{"formula": "AlMe2Cl adsorbed on the bare Nb(110) surface", "case": "not dissociated, surface concentration 0.81E14 cm-2", "xc": "r²SCAN+rVV10", "remark": "at best metastable, as a reacted form is lower in r2SCAN+rVV10", "shortest bond from adsorbate Al to surface Nb [Å]": 2.79, "shortest bond from adsorbate C to surface Nb [Å]": 2.54, "shortest bond from adsorbate Cl to surface Nb [Å]": 2.50, "shortest bond from adsorbate H to surface Nb [Å]": 2.19, "largest change in Al-Cl bond length on adsorption [Å]": 0.249, "largest change in Al-C bond length on adsorption [Å]": 0.110}